- rock-salt TlCl [Fm-3m]: AM05 calculated smallest direct gap 2.435 eV; vs measured: TlCl (CsCl structure, Pm-3m): smallest direct gap = 3.41 eV (4.2 K, X6+ to X6-)
- monoclinic ordered WTe$_{1.75}$Se$_{0.25}$ [Cm, #8]: LDA calculated smallest direct gap 0.885 eV